{"compound": "Ba8PtN2", "space_group": "C2/c, no. 15", "method": "r²SCAN+rVV10", "states at the Fermi level per eV per atom of its element (Ba 5d)": 0.46, "states at the Fermi level per eV per atom of its element (Pt 5d)": 0.036, "states at the Fermi level per eV per atom of its element (N 2p)": 0.11}
{"compound": "Cr9FeB6", "space_group": "I4/m, no. 87", "method": "r²SCAN", "states at the Fermi level per eV per atom of its element (Cr 3d)": 0.88, "states at the Fermi level per eV per atom of its element (Fe 3d)": 0.69, "states at the Fermi level per eV per atom of its element (B 2p)": 0.083}
{"compound": "Y6SiSe2S3", "space_group": "C2/m, no. 12", "method": "r²SCAN", "states at the Fermi level per eV per atom of its element (Y 4d)": 0.57, "states at the Fermi level per eV per atom of its element (Si 3p)": 0.10, "states at the Fermi level per eV per atom of its element (Se 4p)": 0.068, "states at the Fermi level per eV per atom of its element (S 3p)": 0.053}
{"compound": "NbSi", "space_group": "Pnma, no. 62", "method": "r²SCAN", "states at the Fermi level per eV per atom of its element (Nb 4d)": 0.88, "states at the Fermi level per eV per atom of its element (Si 3p)": 0.12}
{"compound": "ScRuAl", "space_group": "I4mm, no. 107", "method": "r²SCAN", "states at the Fermi level per eV per atom of its element (Sc 3d)": 0.068, "states at the Fermi level per eV per atom of its element (Ru 4d)": 0.034, "states at the Fermi level per eV per atom of its element (Al 3p)": 0.031}
{"compound": "BaLa2Mn2O7", "space_group": "I4/mmm, no. 139", "method": "r²SCAN+U", "states at the Fermi level per eV per atom of its element (Ba 5d)": 0.002, "states at the Fermi level per eV per atom of its element (La 5d)": 0.006, "states at the Fermi level per eV per atom of its element (La 4f)": 0.003, "states at the Fermi level per eV per atom of its element (Mn 3d)": 0.23, "states at the Fermi level per eV per atom of its element (O 2p)": 0.060}
{"compound": "Ni7Pt2Cu", "space_group": "P-1, no. 2", "method": "r²SCAN", "states at the Fermi level per eV per atom of its element (Ni 3d)": 0.89, "states at the Fermi level per eV per atom of its element (Pt 5d)": 0.52, "states at the Fermi level per eV per atom of its element (Cu 3d)": 0.20}
{"compound": "Sr2AuNpS5", "space_group": "Cmc21, no. 36", "method": "r²SCAN", "states at the Fermi level per eV per atom of its element (Sr 4d)": 0.032, "states at the Fermi level per eV per atom of its element (Au 5d)": 0.41, "states at the Fermi level per eV per atom of its element (Np 6d)": 0.040, "states at the Fermi level per eV per atom of its element (Np 5f)": 0.22, "states at the Fermi level per eV per atom of its element (S 3p)": 0.25}